First-principles data

tetragonal LaO4Sb (I4_1/a) / AM05 (remark: doubtful) / reciprocal of the direction-averaged inverse hole effective mass 3.909 m_0
monoclinic CdCu2Se2SiTe2 (C2) / DFT-r2SCAN / reciprocal of the direction-averaged inverse hole effective mass 0.227 m_0 / maximum zone-centre phonon frequency ω_max of the modelled cell 381.8 cm-1
tetragonal AgBa2O4Sc (P4/mmm) / vdW-DF3-opt1 / reciprocal of the direction-averaged inverse hole effective mass 0.878 m_0 / G_H 35.09 GPa / isotropic Young's modulus in the Voigt–Reuss–Hill (VRH) scheme 93.53 GPa / second-order elastic constant C11 175.2 GPa / second-order elastic constant C12 53.56 GPa
orthorhombic As8CdMg3 (C222) / DFT-PBEsol / reciprocal of the direction-averaged inverse hole effective mass 0.229 m_0 / G_H 16.84 GPa / isotropic Young's modulus in the Voigt–Reuss–Hill (VRH) scheme 44.57 GPa / maximum zone-centre phonon frequency ω_max of the modelled cell 298.2 cm-1 / alloy formation enthalpy from the I4122 parent compounds CdAs2 and MgAs2 -0.001 meV per atom / Poisson's ratio (Voigt–Reuss–Hill average) 0.324
tetragonal SSe2TeZn4 (P-4m2) / DFT-r2SCAN / reciprocal of the direction-averaged inverse hole effective mass 0.306 m_0
rhombohedral AsS3Sc (R3c) / r²SCAN+D3(BJ)-ATM / reciprocal of the direction-averaged inverse hole effective mass 1.167 m_0
Rb2SrOsO6 (Fm-3m) / DFT (LDA) (remark: doubtful) / reciprocal of the direction-averaged inverse hole effective mass 2.872 m_0
tetragonal AsLi2Mg2Sb (P4mm) / DFT-PBEsol / reciprocal of the direction-averaged inverse hole effective mass 0.372 m_0